Task: estimate the HSEsol result for HgGa2Se4 (space group I-42m).
Answer: mean atomic volume 24.9 Å³ per atom

Q: What does a study of an altermagnet's splitting in HSE06 (with PBE+U's k-mesh correction) give for FeGaF6 (space group Imma, no. 74)?
A: The average altermagnetic splitting ⟨ΔE⟩ from HSE06 is 0.024 eV.

Task: estimate the DFT-PBE result for ZnWO4 (space group P63mc).
Answer: magnetization M 0.00 μB/atom

Task: estimate the DFT-PBE result for H3POF6 (space group R3, no. 146).
Answer: calculated E_gap 7.09 eV

Q: What does DFT (r2SCAN) give for CsMg(N3)3 (space group R-3, no. 148)?
A: The formation energy per atom is -0.07 eV per atom.

Task: estimate the r²SCAN+rVV10 result for K3OsN3 (space group C2/c, no. 15).
Answer: mean atomic volume 25.0 Å³ per atom

Q: What does DFT (r2SCAN) give for Mg2Ti3N5 (space group P-1, no. 2)?
A: The bulk modulus B_0 is 234 GPa.

Q: What does HSE06+D3 give for BiAuOSe (space group Cmme, no. 67)?
A: The calculated minimum vertical gap between the valence and conduction bands is 0.77 eV, the theoretical density is 11.17 g/cm^3 and the energy relative to competing phases is 32 meV atom⁻¹.